Calculated properties

Ni3Sn [P63/mmc], (0001) surface, 6.3 Å film by GGA-PBEsol => mean nearest-neighbor separation 2.525 Å, height difference between the highest and lowest nuclei in the film 4.503 Å, minimum distance between any two atoms 2.499 Å
WTi(100) [Cmmm, #65], 6.3 Å thick by r²SCAN => mean nearest-neighbor separation 2.635 Å, height difference between the highest and lowest nuclei in the film 4.711 Å, minimum distance between any two atoms 2.614 Å
PdPt2Co3O6 [C2/m], (010) surface, 12.7 Å film by GGA-PBEsol => mean nearest-neighbor separation 1.894 Å, height difference between the highest and lowest nuclei in the film 11.22 Å, minimum distance between any two atoms 1.824 Å
NbTiGe2Si2(100) [C2, #5], 6.4 Å thick by GGA-PBEsol => mean nearest-neighbor separation 2.571 Å, height difference between the highest and lowest nuclei in the film 4.622 Å, minimum distance between any two atoms 2.504 Å
hafnium titanate (HfTiO4) [C2/m, #12], (001) surface plane, 14.5 Å thick by GGA-PBEsol => mean nearest-neighbor separation 1.931 Å, height difference between the highest and lowest nuclei in the film 13.05 Å, minimum distance between any two atoms 1.803 Å
Ti2BC, (100) film, about 9 Å thick (on the ordered crystal's own axes), with Zr for the outermost Ti by GGA-PBEsol => mean nearest-neighbor separation 2.016 Å, z_max − z_min of the atomic positions 7.768 Å, distance from a substituted site to the nearest host atom in the film 2.188 Å
alpha-tin monoxide [P4/nmm, #129], isolated sheet, 4 layers thick by r2SCAN+D3(BJ) => mean nearest-neighbor separation 2.222 Å, z_max − z_min of the atomic positions 16.84 Å, avg. interlayer spacing 4.835 Å
LuY [R-3m], (10-10) surface, 4.0 Å film by GGA-PBEsol => mean nearest-neighbor separation 3.280 Å, height difference between the highest and lowest nuclei in the film 2.667 Å, minimum distance between any two atoms 3.105 Å
NiCoMn2P2(100) [Pmn2_1, #31], 5.1 Å thick by GGA-PBEsol => mean nearest-neighbor separation 2.220 Å, height difference between the highest and lowest nuclei in the film 3.634 Å, minimum distance between any two atoms 2.120 Å
gadolinium monosulfide (GdS) [Fm-3m, #225], (110) surface plane, 3.9 Å thick by GGA-PBEsol (remark: not the ground state) => mean nearest-neighbor separation 2.642 Å, height difference between the highest and lowest nuclei in the film 2.139 Å, minimum distance between any two atoms 2.642 Å
In2PAs [R3m], (11-20) surface, 6.3 Å film by r²SCAN => mean nearest-neighbor separation 2.571 Å, height difference between the highest and lowest nuclei in the film 4.849 Å, minimum distance between any two atoms 2.514 Å
L12 GaFe3(111), 6.3 Å thick by GGA-PBE => mean nearest-neighbor separation 2.532 Å, height difference between the highest and lowest nuclei in the film 4.708 Å, minimum distance between any two atoms 2.508 Å
Al4Ni3Pt(110) [P4/mmm, #123], 6.1 Å thick by GGA-PBEsol => mean nearest-neighbor separation 2.465 Å, height difference between the highest and lowest nuclei in the film 4.399 Å, minimum distance between any two atoms 2.386 Å
manganese selenide (MnSe), film, in (001) orientation,, about 8 Å thick, with iron in place of the outermost manganese by GGA-PBEsol => mean nearest-neighbor separation 2.505 Å, z_max − z_min of the atomic positions 5.237 Å, distance from a substituted site to the nearest host atom in the film 2.391 Å
ZnHgTe2 [R3m], (11-20) surface, 9.1 Å film by GGA-PBE => mean nearest-neighbor separation 2.686 Å, height difference between the highest and lowest nuclei in the film 7.613 Å, minimum distance between any two atoms 2.628 Å
ZrHfSi4(010) [Amm2, #38], 7.4 Å thick by GGA-PBE => mean nearest-neighbor separation 2.514 Å, height difference between the highest and lowest nuclei in the film 6.147 Å, minimum distance between any two atoms 2.334 Å
FeCuCl4 [C2/m, #12], isolated sheet, 2 layers thick by rev-vdW-DF2 => mean nearest-neighbor separation 2.393 Å, z_max − z_min of the atomic positions 8.693 Å, avg. interlayer spacing 5.795 Å
Ga2BSbAs2(11-20) [P3m1, #156], 3.9 Å thick by r²SCAN => mean nearest-neighbor separation 2.232 Å, height difference between the highest and lowest nuclei in the film 2.536 Å, minimum distance between any two atoms 2.014 Å
NaMo3S3 [P63/m], (0001) surface, 4.4 Å film by GGA-PBE => mean nearest-neighbor separation 2.523 Å, height difference between the highest and lowest nuclei in the film 2.147 Å, minimum distance between any two atoms 2.434 Å
TiCu [P4/mmm], (110) surface, 3.7 Å film by LDA => mean nearest-neighbor separation 2.458 Å, height difference between the highest and lowest nuclei in the film 1.889 Å, minimum distance between any two atoms 2.361 Å
Co2GeSi [C2/m], (100) surface, 5.8 Å film by GGA-PBE => mean nearest-neighbor separation 2.326 Å, height difference between the highest and lowest nuclei in the film 4.335 Å, minimum distance between any two atoms 2.264 Å
LiMgP(10-10) [P-62m, #189], 11.3 Å thick by GGA-PBE => mean nearest-neighbor separation 2.530 Å, height difference between the highest and lowest nuclei in the film 9.743 Å, minimum distance between any two atoms 2.428 Å
tellurium (Te) [Pm-3m, #221], (111) surface plane, 14.5 Å thick by GGA-PBEsol => mean nearest-neighbor separation 3.057 Å, height difference between the highest and lowest nuclei in the film 12.26 Å, minimum distance between any two atoms 3.018 Å
Zn3CdO4(11-20) [P3m1, #156], 4.9 Å thick by GGA-PBEsol => mean nearest-neighbor separation 1.920 Å, height difference between the highest and lowest nuclei in the film 3.690 Å, minimum distance between any two atoms 1.853 Å